Simulation summary

compound, case, functional, remark, length of the new Si-Br bond in the product [Å]
H/Si(100)-(2×1) with H-Si-Si-H dimers, "etch step (*Si)SiBr3 → *SiBr + SiBr2(g) (SiBr2 leaving; once the site has reacted with 2 HBr), lateral cell size: 1.18 nm²", r2SCAN+rVV10, may include the relief of strain in an etched pit, 2.29